First-principles data

Within HSE, the N–La complex (NO–LaHf) in polar orthorhombic HfO2 (#29) (most stable configuration of each charge state) (remark: not checked against measurements) is found to have a relaxation volume in charge state 0 of 14.3 Å³, a biaxial strain coefficient of the formation energy, (001) plane, tensile strain positive, charge state q = 0 of -191 meV/% and a dE_f/dε (uniaxial stress ∥ [100], tensile ε > 0, q = 0) of -96 meV/%.